Compound; Symmetry; System; Method; Remark; E_vac − E_CBM [eV]
tetragonal InBN₂; I-42d; (110) facet, film thickness 6.3 Å; GGA-PBEsol; -; 4.34
Ga5PAs3Sb; Cm; (010) surface, 4.0 Å film; GGA-PBEsol; -; 3.73
orthorhombic rubidium sodium hydride (RbNa₂H₃); Immm; (010) facet, film thickness 9.5 Å; N12-SX; -; 0.95
monoclinic SnGe₂SeTe₂; Cm; (010) facet, film thickness 8.3 Å; r²SCAN; -; 4.13
gallium aluminum sulfide (GaAlS₃); -; neutral Ga on the Al site in a sheet, supercell size: 20 atoms; mTASK; -; 3.63
monoclinic Zr₂Hf₃S₂Se₈; Cm; two-dimensional (2D) nanosheet, 2 monolayers; r2SCAN+D3(BJ); -; 5.11
In8Te2Se3S3; -; neutral Te vacancy (site 2 of 2) in a sheet, 32-atom cell; GGA-PBEsol; doubtful; 4.67
monoclinic Mo₂SSeTe₂; Cm; two-dimensional (2D) nanosheet, 3 monolayers; r²SCAN; doubtful; 4.24
monoclinic BiBa₂SbO₆; -; (010) facet, film thickness 12.0 Å; r²SCAN; -; 3.16
Cs4PtO4; I4/m; (100) surface, 8.5 Å film; r²SCAN; -; 1.78
monoclinic copper iridium sulfide (CuIrS₂); P2/m; (100) facet, film thickness 11.8 Å; MVS; -; 2.82
LaAgOSe; P4/nmm; (100) surface, 10.2 Å film; GGA-PBEsol; -; 2.88
orthorhombic Cu₂Cs₂SSe; Amm2; (010) facet, film thickness 10.7 Å; GGA-PBEsol; -; 1.29
orthorhombic Hg₂MgSSe₂; Cmc2₁; (110) facet, film thickness 12.6 Å; HSE; -; 4.29
orthorhombic GaMgNO; Pca2₁; (100) facet, film thickness 14.0 Å; HSE; -; 2.78
rhombohedral scandium indium sulfide (ScInS₂); R-3m; (11-20) facet, film thickness 5.5 Å; r²SCAN; -; 3.73